{"compound": "a-In–Ga–Zn–O with cation ratio In:Ga:Zn = 5:1:6", "system": "O atom (bonded to 1 In and 3 Zn; 2.59 Å from the defect) at an O vacancy holding one H (charge -1; as H on metal; the missing O was bonded to 1 In, 1 Ga and 2 Zn; nearest metals Ga at 1.5 Å, Zn at 1.9 Å, In at 2.0 Å, Zn at 2.7 Å and Zn at 2.8 Å)", "method": "HSE06 on r2SCAN geometries", "remark": "such values missed their lab check; a learned potential made the glass; it may ionize in a larger cell; metals trap two of the electrons, and in HSE06 such forms are almost never as stable as charge +1", "quadrupole coupling C_Q of ¹⁷O [MHz]": 3.54}
{"compound": "corundum (Al2O3)", "system": "La–C defect pair (La_Al–C_Al), charge -2, C1 symmetry, atom: the defect's C, with 2 O, 1 Al and 1 La as neighbours", "method": "DFT-r2SCAN", "on-site force constant (stiffest axis, with all other atoms held) [eV/Å²]": 32.5, "on-site force constant (middle axis, with all other atoms held) [eV/Å²]": 25.2, "on-site force constant (softest axis, with all other atoms held) [eV/Å²]": 14.2}
{"compound": "Ti(cyclo[CCHCHCHCHCH]) adsorbed on Si/Ti-terminated C54-TiSi2(131) (axes a < b < c)", "method": "rev-vdW-DF2", "shortest bond from adsorbate Ti to surface Si [Å]": 2.48, "shortest bond from adsorbate Ti to surface Ti [Å]": 2.81, "shortest bond from adsorbate C to surface Si [Å]": 1.91, "shortest bond from adsorbate C to surface Ti [Å]": 2.25, "shortest bond from adsorbate H to surface Ti [Å]": 2.12, "longest Ti-C bond length within the adsorbate [Å]": 2.35}
{"compound": "*MoCl5 → *MoCl4 + *Cl on Mo(321) predosed with boron to 16.2 atoms nm⁻²", "system": "A = 1.11 nm²", "method": "rev-vdW-DF2", "remark": "this method missed its lab check on clean surfaces' barriers; it may split as it lands; the search may have missed a lower arrangement of the layer", "activation barrier from the adsorbed reactant [eV]": 0.20}